Calculated properties

compound & symmetry & system & method & calculated Eg [eV] & experiment \\
\hline
Sc2TiN & No. 71 & on the lattice of Sc2ZrN & hybrid DFT (HSE06) & 0.00 & - \\
HfPdNi2Ge2 & No. 99 & +1% biaxial strain in the (001) plane & HISS+SOC & 0.00 & - \\
InAl3P2Sb2 & No. 156 & - & r²SCAN+D3(BJ)-ATM & 0.71 & - \\
Sc3GaAlN5 & No. 107 & - & DFT (r2SCAN) & 0.74 & - \\
NiAlIn & F-43m & - & HISS & 0.00 & - \\
FeNi3Al4 & P4/mmm & +2.4% biaxial strain in the (100) plane & DFT (r2SCAN) & 0.00 & - \\
CuGa2AsS2 & No. 119 & +2% uniaxial strain along [100], other dimensions held & hybrid DFT (HSE06) & 0.99 & - \\
CrFeB2 & No. 38 & - & hybrid DFT (HSE06) & 0.00 & - \\
Mg3Zn3S2Te3Se & No. 8 & -2% uniaxial strain along [010] & N12-SX & 2.46 & - \\
Mo3AsP2 & No. 187 & on the lattice of Ta3AsP2 & hybrid DFT (HSE06) & 0.00 & - \\
BaMn2Bi2O & No. 123 & - & hybrid DFT (HSE06) & 0.00 & - \\
ScGaAl2N4 & No. 160 & +2.25% biaxial strain in the (0001) plane & DD-r²SCANH & 4.16 & - \\
NiAs-type baria & No. 194 & -2.4% uniaxial strain along [1-100] & SG4 & 2.42 & unstrained BaO (Fm-3m): band gap 4.2 eV (single crystal) \\
Cs3AuBr2 & No. 71 & - & hybrid DFT (HSE06) & 3.75 & - \\
CrIrTe & No. 63 & +1.2% shear strain between [010] and [001] & rVV10 & 0.00 & - \\
LaCu2Al3 & P6/mmm & - & HISS & 0.00 & - \\